Computed values

formula; symmetry; theory; result
LaZn4Ga3; P4/mmm; r2SCAN+rVV10; "G-modulus 46 GPa; modulus of elasticity in tension 116 GPa"
(11-1)-oriented Ag3InI6 surface; C2; r2SCAN+rVV10; surface formation energy 0.17 J/m²